{"formula": "YLa4Ca", "sg": "P4/mmm", "xc": "PET-MAD-S 1.6 (machine-learned potential)", "B0 [GPa]": 23}
{"formula": "ordered BiSbSTe1.5Se0.5", "sg": "Cm", "xc": "SCAN", "conduction-band effective mass [m₀]": 0.28}
{"formula": "Ag4GeSb3Te8", "sg": "R-3m", "xc": "r²SCAN+SOC", "density of states N(E) averaged over approximately EF ± 0.4 eV [states/eV per atom]": 0.276}
{"formula": "AlAg2Ti", "case": "slab model of the (110) surface, approx. thickness 8 Å, W instead of the outermost Ti", "xc": "vdW-DF-C09", "remark": "doubtful", "density of states N(E) averaged over approximately EF ± 0.2 eV [states/eV per atom]": 0.834}
{"formula": "GaCr4W", "sg": "F-43m", "case": "Cu_Cr defect, 1 of 16 replaced", "xc": "revTPSS", "density of states N(E) averaged over approximately EF ± 0.4 eV [states/eV per atom]": 0.729}
{"formula": "ordered W0.8Mo0.2S1.2Te0.8", "case": "atomically thin sheet", "xc": "PBEsol", "remark": "doubtful", "ionization potential (IP) [eV]": 4.90}
{"formula": "ordered TiPtGe0.6Si0.4", "sg": "R3m", "xc": "r²SCANh", "calculated widest DOS gap near the Fermi level EF [eV]": 1.653, "calculated E_LUMO − E_HOMO [eV]": 1.653}
{"formula": "GaAl4As4Sb", "sg": "F222", "xc": "HSE06", "calculated widest DOS gap near the Fermi level EF [eV]": 1.613, "calculated E_LUMO − E_HOMO [eV]": 1.613}